HSE06 predicts that LaYCu2S4 [#164] (-0.75% biaxial strain in the (11-20) plane) has a calculated lowest direct band-gap energy E_dir of 3.427 eV.